First-principles data

formula; space group; system; theory; remark; result; observed
In3Pt2Y2 (100); C2/m; t_film = 9.5 Å; DFT-HSE06; -; work function 3.73 eV; -
CaAlSi; I41md; (100) surface, 6.3 Å film; DFT-r2SCAN; -; surface energy 1.02 J/m2; -
VCr2Mn; F-43m; -; DFT-PBEsol; -; "density of states within about 0.2 eV of the Fermi level 0.617 states/eV per atom; mean Fermi velocity 2.660 10⁵ m/s; shear modulus (Hill average) 127.1 GPa; Young's modulus (Hill average) 329.4 GPa; elastic constant C11 523.5 GPa; elastic constant C12 140.8 GPa"; -
LaGe5; Immm; substitutional Al on the Ge site (10-fold site), site fraction 1/20; HISS; -; density of states within about 0.4 eV of the Fermi level 0.325 states/eV per atom; -
wolframite-type NbFeO4; -; neutral interstitial H, 24-site supercell; DFT-HSE06; -; "calculated widest gap near the Fermi level 1.807 eV; calculated gap between filled and empty levels 0.906 eV; net spin moment of the cell 19 μB; largest spin moment on one atom 4.241 μB"; undoped NbFeO4 (monoclinic, P2/c): optical gap = 2.04 eV (powder, diffuse reflectance)
CoAgRb2Cl6; Fm-3m; -; DD-r2SCANH; doubtful: the k-points may have missed a band edge, or a crossing of bands; "calculated widest gap near the Fermi level 3.170 eV; calculated gap between filled and empty levels 3.170 eV"; -
RhZn2Ga; P63/mmc; (0001) surface, 11.9 Å film; DFT-r2SCAN; doubtful; work function 4.24 eV; -
HfCu2S2Se; C2/m; -; DFT-PBEsol; without LO-TO splitting; highest zone-center phonon frequency 351 cm-1; -
ZnAgYLa (110); P4mm; t_film = 5.1 Å; r2SCAN+SOC; doubtful: it includes the strain energy of another functional's geometry; surface energy 0.99 J/m2; -
Mo5Ta7; Cmmm; substitutional Sc on the Ta site (next to 8 Ta), site fraction 1/14; DFT-r2SCAN; -; "lattice constant a 6.519 Å; lattice constant b 19.49 Å; lattice constant c 3.217 Å; mean distance from the doped site to its 8 nearest neighbours 2.887 Å; change in volume per atom 0.781 %"; -
Cu4AuSc5; P4/mmm; -; DFT-PBEsol; -; "elastic constant C33 142.9 GPa; elastic constant C44 54.18 GPa; Poisson's ratio (Hill average) 0.310; longitudinal speed of sound in a polycrystal 4.929 km/s; transverse speed of sound in a polycrystal 2.584 km/s; elastic Debye temperature 334.5 K"; -
CrRu3; P-6m2; (11-20) surface, 6.7 Å film; DFT-HSE06; doubtful: it includes the strain energy of another functional's geometry; surface energy 3.09 J/m2; -
ZrTiWSi2; Cmmm; -; DFT-r2SCAN; -; formation energy -0.72 eV/atom; -
Y3PtIn5; P-62m; -; PET-OMat-S (machine-learned potential); -; "elastic constant C44 54.75 GPa; Poisson's ratio (Hill average) 0.258; longitudinal speed of sound in a polycrystal 3.917 km/s; transverse speed of sound in a polycrystal 2.237 km/s; elastic Debye temperature 255.0 K"; -
IrCaB; C2/m; substitutional Ta on the Ca site, site fraction 1/12; DFT-PBEsol; -; density of states within about 0.4 eV of the Fermi level 0.336 states/eV per atom; -
SrAg2GaSi; I4mm; (100) surface, 8.9 Å film; DFT-PBEsol; -; "mean distance to the nearest neighbour 2.615 Å; distance between the film's outermost nuclei 6.817 Å; shortest distance between two atoms 2.393 Å"; -
CaLa2Cu2Al7; C2/m; neutral Cu-on-La antisite, 36-atom cell; DFT-PBEsol; -; density of states within about 0.4 eV of the Fermi level 0.428 states/eV per atom; -
GaRu4Nb3; R-3m; -; DFT-HSE06; -; "density of states within about 0.4 eV of the Fermi level 0.663 states/eV per atom; shear modulus (Hill average) 63.21 GPa; Young's modulus (Hill average) 175.5 GPa; elastic constant C11 409.3 GPa; elastic constant C12 196.0 GPa; elastic constant C13 192.7 GPa"; -
VAgF6; R-3; substitutional Hg on the Ag site, site fraction 1/4; DFT-PBEsol; -; "net spin moment of the cell 1 μB; largest spin moment on one atom 0.267 μB"; -
VTe2; R3m; ultrathin sheet, thickness of 4 layers; r2SCAN+D3(BJ); -; "mean distance to the nearest neighbour 2.706 Å; height between the outermost atoms 24.25 Å; mean spacing of the layers 6.928 Å"; -
SnV4C2Se (11-20); P-6m2; t_film = 7.7 Å; DFT-PBEsol; -; density of states within about 0.2 eV of the Fermi level 0.888 states/eV per atom; -
GaNiV4 (100); Cmmm; t_film = 5.9 Å; DFT-r2SCAN; -; work function 4.53 eV; -
Ni2PdCo (110); P4/mmm; t_film = 5.4 Å; DFT-PBEsol; -; "density of states within about 0.2 eV of the Fermi level 1.425 states/eV per atom; spin polarisation near the Fermi level -75.41 %; largest spin moment on one atom 1.944 μB"; -
AlInSe3; R3m; ultrathin sheet, 1-layer; r2SCAN+D3(BJ); doubtful; electron affinity 4.97 eV; -
BiSrCsBr6 (11-20); P312; t_film = 15.3 Å; optB88-vdW; doubtful: it includes the strain energy of another functional's geometry; surface energy 0.21 J/m2; -
Zn2MgTe3 (100); I-4m2; t_film = 8.7 Å; DFT-HSE06; -; "mean distance to the nearest neighbour 2.642 Å; distance between the film's outermost nuclei 7.115 Å; shortest distance between two atoms 2.606 Å"; -
Au3Ca2Sr (110); P4/mmm; t_film = 7.7 Å; DFT-HSE06; doubtful; density of states within about 0.2 eV of the Fermi level 0.615 states/eV per atom; -
Al8Ir2W (001); Immm; t_film = 11.0 Å; DFT-HSE06; -; work function 4.87 eV; -
haradaite (VSrSi2O7); -; substitutional N on the O site (site 4 of 4), site fraction 1/28; DFT-r2SCAN; -; "net spin moment of the cell 3 μB; largest spin moment on one atom 0.782 μB"; -
LaMgSi2 (110); I41/amd; t_film = 7.6 Å; mBEEF; doubtful; density of states within about 0.2 eV of the Fermi level 0.331 states/eV per atom; -
Ga5IrZr; P4/mmm; neutral Ir vacancy, 28-site supercell; DFT-r2SCAN; -; density of states within about 0.4 eV of the Fermi level 0.336 states/eV per atom; -
Cu2V; -; film with its surfaces parallel to the (101) planes, parent-cubic {331} orientation, thickness of about 10 Å, with replacement of the outermost copper by gold; DFT-PBEsol; -; net magnetic moment 0.10 μB/atom; -